C<sub>13</sub>H<sub>12</sub>F<sub>3</sub>NO<sub>2</sub> (space group P2<sub>1</sub>, monoclinic) by r²SCAN + spin-orbit coupling -> valence spin splitting 0.00 meV, conduction spin splitting 0.00 meV